Formula  Space group  System  Method  Remark  Result
low-density amorphous InGaZnO4 (5.53 g/cm³)  -  Zn atom (bonded to 5 O; 3.47 Å from the defect) at interstitial H (charge -1; as H on metal; nearest metals Zn at 1.6 Å, Zn at 1.7 Å, In at 2.3 Å, Ga at 3.3 Å and Zn at 3.5 Å)  r2SCAN meta-GGA  not checked against measurements; a learned potential made the glass; usually not the lowest form at this charge; without the cell's charged background, about 0.2 eV higher per unit of positive charge; with the core hole its sign may differ  initial-state Zn 1s core-level binding energy shift relative to the Zn average in the defect-free film -0.29 eV; Zn 1s binding energy shift without final-state effects, relative to the same atom in the absence of the defect 0.00 eV
Ge:P (Fd-3m, [P] = 6.8×10²⁰ cm⁻³, 1.56% of Ge sites)  -  periodic array of neutral dopants, at the undoped r2SCAN lattice, conduction band edge taken at L  r2SCAN meta-GGA  the same calculation in HSE06 missed its lab check  Δm*_opt/m*_opt due to SOC (rigid-band undoped host, same electron count) 0.0 %
2×1-reconstructed clean Si(001)  -  reaction SnH4(g) → SnH3* + H* (dissociative adsorption) at neighbouring atoms of two dimers in one row (bare Si and bare Si), 2.36 nm² surface cell  HSE06-D3(BJ)//r2SCAN+rVV10  not checked against measurements; a state with two lone dangling bonds may have a lower, spin-polarized form  reaction energy relative to the separated reactants -2.50 eV
rhombohedral TiBaO3  No. 160  germanium at the titanium position  r2SCAN with HSE06 band edges + a polaron self-interaction correction  a charge may not be stable  zero-phonon transition energy for electron capture by the q = +1 defect 3.36 eV; structural relaxation energy after a defect of charge +1 captures an electron 0.96 eV; mean phonon energy of the q → q − 1 electron-capture transition with q = +1 53 meV; Huang–Rhys factor S (lower bound, electron capture, q = +1) 18.0; classical CC-diagram barrier to nonradiative electron trapping by a defect of charge +1 1.51 eV; FWHM at 300 K of the luminescence from electron capture by a centre of charge +1 0.60 eV
isolated neutral Be–Mg atom pair  -  lowest state identified, negative values mean the magnesium end is negative  scalar-relativistic r2SCAN  -  μ(R = 1.2 Å) 1.58 D; μ(R = 1.3 Å) 1.62 D; μ(R = 1.4 Å) 1.73 D; μ(R = 1.5 Å) 1.89 D; μ(R = 1.6 Å) 1.34 D; μ(R = 1.8 Å) 1.46 D
hydroxylated m-HfO2(-111) surface (OH coverage: 2.3 nm⁻² terminal, 2.3 nm⁻² bridging)  -  band of the antisymmetric C-H stretch of CH3 bonded to N (the lower in wavenumber of 2 such; one mode per cell) at the reacting site after the step O-H* + SiMe2(NMe2)2 → O-SiMe2(NMe2)* + HNMe2, cell area 1.3 nm²  r2SCAN+rVV10  not checked against measurements; the product may have lower forms  out-of-plane IR intensity per cell 6.9 km/mol
3-layer stack of WSi2N4 in AbBcBbA BaAcAaB AbBcBbA stacking  -  site letters run upward through the stack, cations lowercase and anions uppercase  optB86b-vdW  not checked against measurements  valence band maximum with respect to the top-surface vacuum level -5.240 eV; E_CBM w.r.t. the vacuum above the top surface -3.234 eV
a-SiO2 with an OH site density of 4.1 sites/nm²  -  reaction O-H* + MoCl5 → O-MoCl4* + HCl at a full inhibitor layer of (3-aminopropyl)triethoxysilane (bound by APTES + H* → SiC7H18NO2* + C2H6O; 1.4 per nm²), surface cell area 1.45 nm², p = 10 Pa  transition-state theory on r2SCAN+rVV10  not checked against measurements; an unconfirmed saddle; one patch of a glass that a learned potential made; the separated products may be too high; the slab has a lower form; with estimated vibrations  log10(net TOF / s⁻¹) at 250 °C, without competing reactions -2.6; log10(net TOF / s⁻¹) at 400 °C, without competing reactions -2.4; log10(net TOF / s⁻¹) at 550 °C, without competing reactions -2.2
In-Ga-O in the amorphous phase (In:Ga at. ratio 1:2)  -  O atom (neighbours Ga at 1.83 Å (which has 4 O), Ga at 1.89 Å (3 O), Ga at 1.92 Å (5 O); 3.07 Å from the defect) at an O vacancy (charge +1; the missing O was bonded to 1 In and 3 Ga; nearest metals Ga at 1.8 Å, Ga at 1.8 Å, Ga at 2.3 Å, In at 2.8 Å and Ga at 3.1 Å)  r2SCAN meta-GGA  not checked against measurements; a learned potential made the glass; this form is never the stable one in HSE06  ¹⁷O a_iso -45.5 MHz; ¹⁷O hyperfine principal value (smallest in magnitude) -36.3 MHz; ¹⁷O HFC tensor principal value of intermediate magnitude -36.7 MHz; ¹⁷O hyperfine principal value (largest in magnitude) -63.4 MHz
bare (111) face of copper  -  reaction [C5H7O2]* + Ta(NMe2)5 → NMe2* + [C5H7O2]Ta(NMe2)4* (Ta(NMe2)5 = pentakis(dimethylamido)tantalum) at a full inhibitor layer of acetylacetone (enol) (bound by Hacac → C5H7O2* + ½ H2; 2.7 per nm²), less one molecule per cell,, surface cell area 1.48 nm², p = 10 Pa  transition-state theory on r2SCAN+rVV10  not checked against measurements; from a constrained structure, not a true saddle; with estimated vibrations  log₁₀ of the Arrhenius prefactor for the surface reaction starting from the adsorbed state, in s⁻¹, at 250 °C 14.1; log10(k/s⁻¹) from the adsorbed state at 250 °C 6.1
bare Mo(110) as against amorphous SiO2 with 4.1 × 10¹⁴ OH/cm²  -  initial uptake of Mo(CO)6 after the inhibitor pivalic acid (100 Pa; a layer with a one-molecule gap in each cell wherever it stays), precursor supplied at 10 Pa  transition-state theory on rev-vdW-DF2//r2SCAN+rVV10 (no better than guessing on published processes)  this method missed its lab check on sticking probabilities; first steps on ideal surfaces, not a film's selectivity; one patch of a glass that a learned potential made; the slab has a lower form; this approach missed its lab check on selectivity; uptake on Mo(110) is rough; uptake on SiO2 may be too high  log10[uptake rate on Mo(110) / uptake rate on SiO2] at 150 °C 14.0
T-phase (P42/nmc) Hf0.5Zr0.5O2 (110) film with 2 layers of metal ions and vacuum on both sides  -  Miller indices referred to a 3.6 × 3.6 × 5.2 Å cell, alternating Hf and Zr planes, 2 H2O adsorbed per 26 Å² cell on each surface  r2SCAN+rVV10  not checked against measurements; the bare film was held to its symmetry; sensitive to the arrangement of H  ionisation potential shift relative to the clean slab (measured from the bulk valence band maximum, averaged over the two faces) -2.83 eV
gas-phase dissociative ionization e⁻ + BMe(NMe3) → B(NMe3)⁺ + CH3 + 2 e⁻  -  -  ωB97M-V//ωB97X-D3(BJ)  not checked against measurements  thermochemical threshold E_th(0 K) 8.70 eV
gas-phase reaction HfCpCl3 + HOSiH2OSiH2OH → Hf(OSiH2OSiH2OH)CpCl2 + HCl  -  path: proton relay through the neighboring OH; second reactant: a molecular model of a pair of neighbouring silanols; surface modeled: silica  PW6B95-D3(BJ)//ωB97X-D3(BJ)  not checked against measurements; the direct proton transfer may be lower  298 K activation enthalpy for the singlet channel measured from the separated-reactant asymptote 0.2 kJ mol⁻¹
cubic SrTiO3  Pm-3m  interstitial Mg  DD-RSH-CAM  a lower state may be missing; a further charge may be stable; this method missed its lab check  highest thermodynamically stable charge state 2 e; minimum stable charge q_min 0.00 e
nitrogen incorporated in place of oxygen in an amorphous oxide of In, Ga and Zn in the atomic ratio 5:1:6  -  site mean  HSE06 hybrid DFT  a learned potential made the glass; not checked against measurements, and a related check on crystals missed; a single hole may be bound too weakly  defect correlation energy U_eff -0.04 eV